Computed values

According to DD-PBE0, O interstitial in amorphous InGaZnO4 (cooling rate 270 K/ps) (at a site where it rests at charge 0 as a peroxide ion, with O bonded to Zn at 2.00 Å, In at 2.07 Å, Ga at 2.30 Å, and O bonded to Ga at 1.95 Å, In at 2.31 Å, In at 2.56 Å) (remark: a learned potential made the glass; not checked against measurements, and a related check on crystals missed; one site in one model; includes a lasting rearrangement of the glass) has a (0/-2) CTL below the CBM of 1.41 eV and a (0/-2) CTL above the VBM of 2.17 eV.